Simulation summary

a (101̄2)-oriented Hg₂Th surface in #194 was studied in r²SCAN+rVV10, where its surface energy equals 1.25 J/m².

Within r²SCAN+rVV10, silver(I) iodide in #186 is found to have an energy of formation of -0.27 eV per atom. In experiments on AgI (phase not stated), the formation enthalpy is -61.8 kJ/mol (298 K).